Experimentally, KTaO3 (Pm-3m) has a band gap of 3.6 eV (n-type). We ran HSE06@PBE on KTaO3 (Pm-3m) (+0.75% biaxial strain in the (001) plane) and found that its calculated Eg is 3.90 eV.

We ran PBE+D4 on hcp Cd (at 3 GPa) and found that its minimum optical phonon frequency ω_min at the Γ point (imaginary modes negative) is 48.47 cm⁻¹.